| Crystal | Case | Method | Remark | Transition level above valence band of monolayer WSe2 (+2/+1) [eV] | Transition level above valence band of monolayer WSe2 (+2/0) [eV] |
|---|---|---|---|---|---|
| vacant O site near the amorphous HfO2/monolayer WSe2 interface | 2.0 Å into the a-HfO2 from interface 1 | HISS | one site in one model; one charge is only metastable; the defect moves or rebonds away from this site; includes a wider rearrangement of the stack; a lower structure may be missing; the same calculation in HSE06 missed its lab check | 2.15 | 1.94 |